First-principles data

Compound & Symmetry & Case & Functional & Surface energy γ [J m-2] \\
\hline
trigonal BaVAsO6 & P312 & (11-20) facet, slab thickness = 7.5 Å & SevenNet-0 (machine-learned potential) & 0.41 \\